Simulation summary

* hexagonal lanthanum oxide, Zr–Ge defect pair (Zr_La–Ge_La), charge +2, atom: Zr with 6 O at 2.10 to 2.20 Å, part of the defect: r2SCAN ΔSCF (remark: such values missed their lab check, which had only other elements) ΔE_B(Zr 3d) relative to Zr_La (q = +1) 0.12 eV, Zr 3d initial-state CLS vs. Zr_La (q = +1) 0.02 eV, Zr 3d XPS shift due to final-state effects (referenced to zirconium substituting for lanthanum in the +1 charge state) 0.10 eV